| formula | system | theory | remark | result |
|---|---|---|---|---|
| the aqueous cleavage of the Si-N bond of Si(OH)3-NHSi(OH)3 (a cluster model of silicon nitride) by F⁻ with NH4⁺ | 3 further explicit waters, etchant at 1 mol/L, its parts already together, associative path | r²SCAN-D4/SMD//B3LYP-D4 | this method missed its lab check | Gibbs energy of the reactant complex relative to the separated reactants (25 °C) -8.6 kJ/mol; Gibbs energy of the first transition state relative to the separated reactants (Si-F forms, 25 °C) 28.3 kJ/mol; Gibbs energy of the first intermediate relative to the separated reactants (adduct, 25 °C) 15.5 kJ/mol; Gibbs energy of the second transition state relative to the separated reactants (H transfer, 25 °C) 22.9 kJ/mol; Gibbs energy of the second intermediate relative to the separated reactants (adduct, 25 °C) -7.8 kJ/mol; Gibbs energy of the third transition state relative to the separated reactants (Si-N breaks, 25 °C) 8.8 kJ/mol |
| the aqueous cleavage of the Si-N bond of SiF3-NHSi(NH2)3 (a cluster model of silicon nitride) by HF | 3 further explicit waters, etchant at 1 mol/L, associative path | PBE0-D3(BJ)/SMD//B3LYP-D4 | this method missed its lab check | Gibbs energy of the reactant complex relative to the separated reactants (25 °C) -1.4 kJ/mol; Gibbs energy of the first transition state relative to the separated reactants (Si-F forms, 25 °C) 12.1 kJ/mol; Gibbs energy of the first intermediate relative to the separated reactants (adduct, 25 °C) -50.6 kJ/mol; Gibbs energy of the second transition state relative to the separated reactants (Si-O forms, 25 °C) -15.6 kJ/mol; Gibbs energy of the second intermediate relative to the separated reactants (adduct, 25 °C) -22.6 kJ/mol; Gibbs energy of the third transition state relative to the separated reactants (2 H transfers, 25 °C) -6.0 kJ/mol |
| wet HF etch of the Si-O bond in Si(CH2CH2CF3)(CH3)2-OSiH3, a cluster representing a silylated oxide or low-k film | 3 further explicit waters, etchant at 1 mol/L, associative path | LC-ωPBE-D3(BJ)/SMD//B3LYP-D4 | this method missed its lab check | Gibbs energy of the reactant complex relative to the separated reactants (25 °C) 29.6 kJ/mol; Gibbs energy of the intermediate relative to the separated reactants (adduct, 25 °C) 111.5 kJ/mol; Gibbs energy of the product complex relative to the separated reactants (25 °C) 27.4 kJ/mol |
| aqueous cleavage of the Si-O bond of SiH(SiH3)2-OH (a cluster model of silicon) by acid hydrolysis with H3O⁺ | 3 further explicit waters, etchant at 1 mol/L, associative path | LC-ωPBE-D3(BJ)/SMD//B3LYP-D4 | this method missed its lab check; probably too high, as the hydronium must stay beside the bond | Gibbs energy of the reactant complex relative to the separated reactants (25 °C) 28.8 kJ/mol; Gibbs energy of the first transition state relative to the separated reactants (Si-O forms and H transfer, 25 °C) 54.6 kJ/mol; Gibbs energy of the intermediate relative to the separated reactants (adduct, 25 °C) 43.6 kJ/mol; Gibbs energy of the second transition state relative to the separated reactants (Si-O breaks and H transfer, 25 °C) 53.9 kJ/mol; Gibbs energy of the product complex relative to the separated reactants (25 °C) 30.4 kJ/mol |
| the aqueous cleavage of the Ge-Si bond of GeH(SiH3)2-SiH3 (a cluster model of SiGe) by F⁻ with NH4⁺ | 3 further explicit waters, etchant at 1 mol/L, its parts already together, direct path with no adduct | PBE0-D3(BJ)/SMD//B3LYP-D4 | this method missed its lab check | Gibbs energy of the reactant complex relative to the separated reactants (25 °C) 25.2 kJ/mol; Gibbs energy of the first transition state relative to the separated reactants (Ge-F forms, Ge-O forms and Ge-Si breaks, 25 °C) 182.7 kJ/mol; Gibbs energy of the intermediate relative to the separated reactants (with the bond broken and a new group on the center, 25 °C) 182.5 kJ/mol; Gibbs energy of the second transition state relative to the separated reactants (H transfer, 25 °C) 178.2 kJ/mol; Gibbs energy of the product complex relative to the separated reactants (25 °C) 73.3 kJ/mol |